First-principles data

| crystal | space group | system | method | ¹³C hyperfine tensor eigenvalue with the smallest absolute value [MHz] | A(¹³C) principal value (second largest in magnitude) [MHz] | largest-magnitude principal value of the ¹³C hyperfine tensor [MHz] | core-polarization correction to the ¹³C Fermi-contact hyperfine coupling [MHz] |
|---|---|---|---|---|---|---|---|
| 4H-SiC | P63mc | P on Si's site next to interstitial C, 4H polytype, charge +1, spin 1, on the hexagonal site of Si, about Cs symmetry, nucleus: C with 1 P at 1.82 Å and 3 Si at 1.92 to 1.94 Å, 3.3 Å from the atom with the most spin, mean of 2 alike | HSE06 | 13.7 | 13.7 | 19.0 | -1.17 |